With HSE06 ΔSCF on r2SCAN+rVV10 geometries, we obtain for a C atom (bonded to 3 H and Al; C-Al 1.97 Å) of intact adsorbed AlMe2Cl on amorphous HfO2 with 6.7 F atoms/nm² (areal coverage of 0.84 per square nanometer) (remark: its lab check passed, but had no case like this; one small patch, and a learned potential made the glass; the surface is metastable, as it has a lower form) a core-level C 1s binding energy (from the vacuum level of the adsorbate-free surface, calibrated to one measured line) of 288.78 eV.